Q: What does r2SCAN meta-GGA give for the (010) surface of Mg2CdHg2S2Te3 in Cm (4.4 Å film)?
A: The CBM depth below vacuum is 3.4 eV.

Task: estimate the DFT (PBEsol) result for trigonal Hg6S2Se3Te in P3m1.
Answer: calculated energy of the lowest unoccupied state relative to the highest occupied state 0.000 eV

Q: What does DFT (PBE) give for monoclinic Al4Ga8C3 in C2?
A: The DOS within ~0.4 eV of EF is 0.256 states/eV per atom.

Task: estimate the PBE+D3 result for Ga3Al2PSb3As in Cm (remark: doubtful: it includes the strain energy of another functional's geometry).
Answer: ΔH_mix relative to Ga3Al2PAs4 (Cm) and Ga3Al2PSb4 (Cm) 1.903 meV atom⁻¹